{"formula": "Li3BiO4", "sg": "I-43m", "xc": "GW (G₀W₀@r2SCAN)", "theoretical smallest direct gap [eV]": 3.402, "median energy of the optical transitions [eV]": 9.591}
{"formula": "GeSe2", "sg": "I-42d", "case": "+0.8% biaxial strain in the (001) plane", "xc": "G0W0+BSE", "refractive index at 589 nm with excitons": 2.681, "expt.": "unstrained GeSe2 (phase not stated): refractive index = 2.65 (at 589 nm, least principal value)"}
{"formula": "Ca₂MgO₂I₂", "sg": "C2/m", "xc": "PBEsol+D3(BJ)", "hole mass (harmonic mean over directions) [m_e]": 0.702}
{"formula": "Nb₂Ti₃Si₄", "sg": "P2₁/c", "xc": "PET-OMAD-S (machine-learned potential)", "remark": "without LO-TO splitting", "highest zone-center phonon [cm-1]": 485}
{"formula": "Zr₂Rh₄NiPd", "sg": "Cmmm", "xc": "PET-OMat-S (machine-learned potential)", "remark": "without LO-TO splitting", "highest zone-center phonon [cm-1]": 216}
{"formula": "NiCu₄", "sg": "I4/mmm", "xc": "LAK", "remark": "doubtful: it includes the strain energy of another functional's geometry", "formation energy [eV/atom]": 0.06}
{"formula": "Ba2IrAu", "sg": "R3m", "case": "+1.2% biaxial strain in the (0001) plane", "xc": "PBEsol", "volume [Å³/atom]": 37.8}
{"formula": "Ti₄InAs₃", "sg": "P6₃/mmc", "case": "+3% biaxial strain in (11-20), no Poisson relaxation", "xc": "PBEsol", "density of states within about 0.4 eV of the Fermi level [states/eV per atom]": 0.670, "energy relative to the unstrained cell [meV/atom]": 22.36, "mean in-plane stress, positive in tension [GPa]": 6.500}